Simulation summary

At the r2SCAN level, La2AgIn (space group Fm-3m) shows a mean Bader charge (La) of 1.28 e, a mean Bader charge (Ag) of -1.07 e and a mean Bader charge (In) of -1.50 e. At the r²SCAN+rVV10 level, HfTe4Tl4 (space group R-3, No. 148) shows a mean Bader charge (Tl) of 0.43 e, a mean Bader charge (Hf) of 1.82 e and a mean Bader charge (Te) of -0.89 e. At the r²SCAN+rVV10 level, P3SbTe4Y8 (space group R-3m, No. 166) shows a mean Bader charge (Y) of 1.73 e, a mean Bader charge (Sb) of -1.85 e, a mean Bader charge (P) of -2.10 e and a mean Bader charge (Te) of -1.43 e. At the r2SCAN level, K3LiPb2O6 (space group C2/m) shows a mean Bader charge (K) of 0.82 e, a mean Bader charge (Li) of 0.91 e, a mean Bader charge (Pb) of 2.02 e and a mean Bader charge (O) of -1.24 e. According to r²SCAN+rVV10, Cs2IrI2Br4 (space group I4/mmm) has a mean Bader charge (Cs) of 0.84 e, a mean Bader charge (Ir) of 0.63 e, a mean Bader charge (I) of -0.22 e and a mean Bader charge (Br) of -0.47 e. At the r²SCAN+rVV10 level, Ge5SnTe7 (space group Cmc2_1, No. 36) shows a mean Bader charge (Sn) of 0.66 e, a mean Bader charge (Ge) of 0.40 e and a mean Bader charge (Te) of -0.38 e. According to r2SCAN, GaZn2Zr (space group P4/mmm, No. 123) has a mean Bader charge (Zr) of 1.32 e, a mean Bader charge (Zn) of -0.36 e and a mean Bader charge (Ga) of -0.61 e. At the r2SCAN level, Al2Fe2IrMn2Pt (space group P-4m2, No. 115) shows a mean Bader charge (Mn) of 0.70 e, a mean Bader charge (Fe) of -0.11 e, a mean Bader charge (Ir) of -2.58 e, a mean Bader charge (Pt) of -2.36 e and a mean Bader charge (Al) of 1.88 e.